Simulation summary

polar orthorhombic (Pca21) Hf0.5Zr0.5O2 with Si on 6.25% of the cation sites and Ce on 6.25% of the cation sites, stress-free, one quasi-random Hf14Zr14Si2Ce2O64 cell / r²SCAN+rVV10 / effective number of nearest neighbors of Ce: 6.6 / mean bond distance of Ce to its bonded neighbours: 2.259 Å / effective number of nearest neighbors of O: 3.0 / mean bond distance of O to its bonded neighbours: 2.081 Å